Calculated properties

r2SCAN+rVV10 predicts that InMe3 adsorbed on hydroxylated monoclinic ZrO2(-111), with 4.5 bridging OH per nm² (molecular adsorbate, areal density 0.75 nm⁻²) (remark: a bond of the surface opens) has a shortest C(adsorbate)-Zr(surface) bond length of 2.79 Å, a shortest H(adsorbate)-Zr(surface) bond length of 2.35 Å, a shortest In(adsorbate)-O(surface) bond length of 2.23 Å and a maximum change in In–C bond length upon adsorption of 0.091 Å.